Calculated properties

Formula	Space group	System	Theory	Remark	Smallest-magnitude principal value of the ¹⁷O hyperfine tensor [MHz]	Oxygen-17 hyperfine interaction tensor eigenvalue with the middle absolute value [MHz]	Largest-magnitude principal value of the ¹⁷O hyperfine tensor [MHz]	Core spin-polarisation contribution to A_iso(¹⁷O) [MHz]
monoclinic ZrO2	-	defect pair of substitutional Al on the Zr site and substitutional Ta on the Zr site, charge -1, spin 1/2, about C1 symmetry, nucleus: O with 1 Ta at 2.02 Å and 2 Zr at 2.08 to 2.11 Å, 2.02 Å from the atom with the most spin	HSE06	-	-4.13	7.64	8.54	0.98
alpha-quartz SiO2	-	substitutional Tc on the Si site, charge +1, spin 1, about C2 symmetry, nucleus: O with 2 Si at 1.60 to 1.62 Å, 4.1 Å from the atom with the most spin, mean of 2 alike	HSE06	-	-0.44	-0.55	-1.46	0.12
monoclinic HfO2	P2_1/c, no. 14	defect pair of substitutional Ca on the Hf site and substitutional S on the O site, charge +1, spin 1/2, on the O site with 3 Hf at a mean 2.08 Å, about C1 symmetry, nucleus: O with 4 Hf at 2.12 to 2.28 Å, 2.82 Å from the atom with the most spin	HSE06	this charge is never the stable one	-2.32	-2.51	-8.45	1.35
theta-Al2O3	-	defect pair of H in an interstitial position and H in an interstitial position, charge -1, spin 1/2, about C1 symmetry, nucleus: O with 3 Al at 1.76 to 1.86 Å, 2.34 Å from the atom with the most spin	HSE06	this charge is never the stable one	-23.9	-23.9	-45.6	5.35
argutite (GeO2)	-	substitutional Au on the Ge site, charge 0, spin 1/2, about C2h symmetry, nucleus: O with 2 Ge at 1.86 Å and 1 Au at 1.98 Å, 1.98 Å from the atom with the most spin, mean of 2 alike	HSE06	-	-33.5	-34.0	-56.9	5.52
rutile SnO2	P4_2/mnm, no. 136	defect pair of substitutional Ga on the Sn site and substitutional Nb on the Sn site, charge +1, spin 1/2, about Cs symmetry, nucleus: O with 1 Ga at 2.17 Å and 2 Sn at 2.19 to 2.21 Å, with the most spin	HSE06	-	78.7	79.4	-317	114
ordered Hf0.5Zr0.5O2	Pc, no. 7	defect pair of substitutional C on the O site and substitutional Ti on the Hf site, polar orthorhombic phase, Hf and Zr in alternate (001) planes, charge -1, spin 1/2, on the O site with 2 Hf and 1 Zr at a mean 2.11 Å, about C1 symmetry, nucleus: O with 2 Zr at 2.03 to 2.15 Å and 1 Hf at 2.11 Å, 2.93 Å from the atom with the most spin	HSE06	this charge is never the stable one	-5.91	-5.94	-14.1	2.02